| Formula | Symmetry | System | Theory | Result |
|---|---|---|---|---|
| monoclinic Sn2Ge6S3Se5 | Pm | nanosheet, 1-layer slab | rSCAN | E_vac − E_CBM 3.6 eV |
| PbSn4Te5 | I4/mmm | (110) surface, 9.7 Å film | SCAN | E_vac − E_CBM 3.9 eV |
| trigonal MoSiC2 | P3m1 | As-for-C substitution (next to 4 Mo), sublattice concentration 1/16 | revPBE | density of states within about 0.4 eV of the Fermi energy 0.383 states/eV per atom |
| NiAs-type MgTe | P63/mmc | (10-10) slab, t_film = 14.5 Å | PBE+D4 | surface energy σ 0.7 J/m2 |